Computed values

compound	system	functional	remark	activation energy offset from molybdenum self-diffusion by vacancy hopping (migration energy difference minus vacancy binding energy) [eV]
In on Mo's site in amorphous MoN	mean over sites	RPBE on r²SCAN geometries	not checked against measurements; a learned potential made the glass; some hops end in hardly any well; only 2 sites gave a value; sites were chosen for an easy hop of the host's atom	-2.21